DFT results

Calculations on tetragonal Co4Ni3Pd in P4/mmm with r2SCAN yield a largest atomic moment of 2.05 μB, a magnetisation of 1.32 T, a size of the spin polarisation at Fermi level of 57 % and a lead of parallel spins over the best other order of 55 meV per magnetic atom.

With r2SCAN+rVV10, we obtain for orthorhombic CuTiTeO5 in P212121 a largest atomic moment of 0.64 μB, a magnetisation of 0.00 T and a lead of parallel spins over the best other order of -30 meV per magnetic atom.

Calculations on orthorhombic Rb2CrTe2 in Cmce with r2SCAN+rVV10 (remark: the magnetic order is undecided) yield a largest atomic moment of 3.84 μB, a magnetisation of 0.00 T, a size of the spin polarisation at Fermi level of 0.00 % and a lead of parallel spins over the best other order of -0.8 meV per magnetic atom.

Calculations on monoclinic Nb5Co4Ge in Cm with r2SCAN (remark: the magnetic order is undecided) yield a largest atomic moment of 1.89 μB, a magnetisation of 0.26 T, a size of the spin polarisation at Fermi level of 0.00 % and a lead of parallel spins over the best other order of -7 meV per magnetic atom.

With r2SCAN+U, we obtain for rhombohedral InCr2Mo5O12 in R3 a largest atomic moment of 2.46 μB, a magnetisation of 0.15 T and a lead of parallel spins over the best other order of -158.5 meV per magnetic atom.

With r2SCAN+U, we obtain for CrRh3O6 in P2/c a largest atomic moment of 2.43 μB, a magnetisation of 0.00 T and a lead of parallel spins over the best other order of -17 meV per magnetic atom.

With r2SCAN+rVV10, we obtain for KNiC13NF4 in P1 (remark: the magnetic order is undecided) a largest atomic moment of 1.72 μB, a magnetisation of 0.10 T and a lead of parallel spins over the best other order of 0.0 meV per magnetic atom.

With r2SCAN+U, we obtain for tetragonal Cu2Be7O9 in P-4b2 a largest atomic moment of 0.64 μB, a magnetisation of 0.00 T and a lead of parallel spins over the best other order of -36 meV per magnetic atom.

With r2SCAN, we obtain for tetragonal MnNiGa in I4mm a largest atomic moment of 3.78 μB, a magnetisation of 1.29 T, a size of the spin polarisation at Fermi level of 13 % and a lead of parallel spins over the best other order of 8 meV per magnetic atom.

Calculations on tetragonal LuFe4As2 in P42/mnm with r2SCAN yield a largest atomic moment of 2.77 μB, a magnetisation of 1.18 T, a size of the spin polarisation at Fermi level of 65 % and a lead of parallel spins over the best other order of 60 meV per magnetic atom.

Calculations on orthorhombic NiPd2O3 in Pmm2 with r2SCAN+U yield a largest atomic moment of 1.68 μB, a magnetisation of 0.03 T, a size of the spin polarisation at Fermi level of 23 % and a lead of parallel spins over the best other order of -62 meV per magnetic atom.

Calculations on hexagonal Mn3Ga with r2SCAN yield a largest atomic moment of 3.76 μB, a magnetisation of 0.77 T, a size of the spin polarisation at Fermi level of 5 % and a lead of parallel spins over the best other order of -93.9 meV per magnetic atom. As measured, it has an ordered moment of 2.4 μB (D0_19, for Mn). As measured, Mn3Ga (D0_19, P63/mmc) has a saturation magnetisation of 0.0591 T (300 K, sputtered film on Ru (0001)).

Calculations on trigonal PtAlCrSe4 in P3m1 with r2SCAN+rVV10 (remark: the magnetic order is undecided) yield a largest atomic moment of 2.98 μB, a magnetisation of 0.23 T, a size of the spin polarisation at Fermi level of 49 % and a lead of parallel spins over the best other order of 0.0 meV per magnetic atom.

With r2SCAN, we obtain for triclinic U3N5 in P-1 (remark: the magnetic order is undecided) a largest atomic moment of 1.08 μB, a magnetisation of 0.31 T, a size of the spin polarisation at Fermi level of 100 % and a lead of parallel spins over the best other order of 2 meV per magnetic atom.

With r2SCAN+U, we obtain for CoScZrO5 in P21 a largest atomic moment of 2.94 μB, a magnetisation of 0.00 T and a lead of parallel spins over the best other order of -57 meV per magnetic atom.

Calculations on LaCr3 in R-3m with r2SCAN yield a largest atomic moment of 2.96 μB, a magnetisation of 0.00 T and a size of the spin polarisation at Fermi level of 0.00 %.